DFT results

DFT (r2SCAN) gives Cl on As's site in zinc-blende GaAs in F-43m (neutral, Cl relaxed off the site) (remark: rough, as an atom is too loosely held to be harmonic) a k_stretch(Cl–Ga) for the 2 nearest Ga neighbouring Cl or its starting site of 2.0 eV/Å² and a longitudinal spring constant between chlorine and its 3rd through 4th nearest gallium atoms among the neighbors of its relaxed and initial positions of 0.7 eV/Å².